We ran r2SCAN meta-GGA on the lanthanum lutetium sulfide LaLuS3 in Pnma and found that its lattice constant a is 7.344 Å, its b-axis lattice constant is 9.875 Å, its c is 6.713 Å, its mass density is 5.595 g/cc, its mean distance to the closest neighbouring atom is 2.687 Å and its avg. distance from La to its 6 NNs is 2.963 Å.
We ran r²SCAN+D3(BJ) on a substitutional Ca dopant (CaSn) in gray tin (elemental tin) (on 1 of 32 sublattice sites) and found that its density of states within about 0.4 eV of the Fermi energy is 0.234 states/eV per atom.
We ran r2SCAN meta-GGA on HfZr2TaSe8 in C2/m and found that its density of states within about 0.4 eV of the Fermi energy is 0.290 states/eV per atom.
We ran HSE06 hybrid DFT on a (1 1 0)-oriented surface of distrontium diphosphate (Sr2P2O7) in C2/m (17.0 Å thick) and found that its conduction band minimum below the vacuum level is 0.9 eV.
We ran r²SCAN+D3(BJ) on RbLi2AcBiSb in C2/m (remark: doubtful) and found that its average electron effective mass is 0.59 mₑ.
We ran HISS+SOC on SrScAgTe3 in P21/m and found that its computed minimum direct energy gap is 1.200 eV and its direction-averaged hole mass m_h (harmonic mean) is 0.334 mₑ.
When intermetallic MgRh2Al(1 1 0) surface in P4/mmm (6.4 Å thick) is calculated with r2SCAN meta-GGA, the work function is 4.5 eV.
When a S substitutional on Te (STe) in dicopper telluride (Cu2Te) in C2/m (on 1 of 8 sublattice sites) is calculated with rVV10, the density of states within about 0.4 eV of the Fermi energy is 0.260 states/eV per atom.
When intermetallic Pt2CuGa(1 0 0) surface in I4/mmm (6.0 Å thick) is calculated with HSE06 hybrid DFT, the computed E_g is 0.0 eV.
We ran r2SCAN meta-GGA on the (100) surface of Ta5Co in C2/m (9.6 Å film) and found that its spin polarization around the Fermi energy is 1.29 % and its max. atomic spin moment m_s is 1.573 Bohr magnetons.
When KCN in Pmmn is calculated with N12-SX, the computed minimum direct energy gap is 7.242 eV.
When a Ge substitutional on Si (GeSi) in barium silicide (BaSi2) in P4332 (on 1 of 32 sublattice sites) is calculated with DFT (PBEsol), the substitution energy E_sub is -0.1 eV.
We ran PBEsol+DMFT on intermetallic Co2PdNi2(1 1 0) surface in I4/mmm (3.6 Å thick) and found that its maximum dynamically screened moment of a d shell in the paramagnetic state is 1.819 Bohr magnetons and its instantaneous d-shell moment (maximum over sites) is 1.944 Bohr magnetons.
We ran DFT-LDA on the (10-10) surface of K2Pb2Ge2O7 in P-3 (10.0 Å film) and found that its conduction band minimum below the vacuum level is 2.6 eV.
When CsRbH2Br4 in I422 is calculated with DFT (PBEsol), the elastic stiffness coefficient c44 is 4.80 GPa, the largest normal-mode wavenumber at the simulation cell's Brillouin-zone center is 1006 cm-1, the isotropic Poisson ratio (VRH) is 0.303, the longitudinal wave velocity of the polycrystalline aggregate is 2.295 km/s, the S-wave velocity of the polycrystalline material is 1.220 km/s and the Debye characteristic temperature from elastic data is 128.0 K.
When the calcium titanium lead oxide Ca2Ti3PbO10 in P-1 is calculated with r2SCAN meta-GGA, the volume per atom is 13 Å^3/atom.